amorphous SiO2 with 4.1 OH/nm², isopropanol adsorbed, slab cell with a surface area of 1.45 nm² by transition-state theory on r2SCAN+rVV10 (remark: not checked against measurements; one patch of a glass that a learned potential made; the slab has a lower form) => Arrhenius E_des for intact molecular desorption at 250 °C 0.99 eV, log₁₀ of the Arrhenius prefactor for desorption of the intact molecule, in s⁻¹, at 250 °C 17.3, log10 of the first-order rate constant for molecular desorption in s⁻¹ at 150 °C 5.5, log10 of the first-order rate constant for molecular desorption in s⁻¹ at 250 °C 7.8, log10 of the first-order rate constant for molecular desorption in s⁻¹ at 350 °C 9.3, log10 of the first-order rate constant for molecular desorption in s⁻¹ at 450 °C 10.4